formula, symmetry, case, method, result, lab value
ThFe2, Fd-3m, -, r²SCAN, lattice constant a 7.479 Å; density 10.91 g/cm³; mean distance to the nearest neighbour 2.796 Å; shortest distance from Fe to its first shell of neighbours 2.644 Å; longest distance from Fe to its first shell of neighbours 2.644 Å, -
c-boron arsenide, -, -, GGA-PBEsol, lattice constant a 4.778 Å; density 5.221 g/cm³; mean distance to the nearest neighbour 2.069 Å, "a = 4.778 Å (cubic), density 5.22 g/cm³ (zincblende, 300 K)"
Cs2Co2ZnO4, C2/c, -, PBE+U, lattice constant a 15.87 Å; lattice constant b 6.794 Å; lattice constant c 5.889 Å; β of the conventional cell 101.2 °, -
trigonal IrPtCo2Cu2, P3m1, uniaxial strain ε = +0.5% along [0001], GGA-PBEsol, lattice constant a 2.622 Å; lattice constant c 25.14 Å; density 14.03 g/cm³; mean distance to the nearest neighbour 2.528 Å; shortest distance from Pt to its first shell of neighbours 2.613 Å; longest distance from Pt to its first shell of neighbours 2.685 Å, -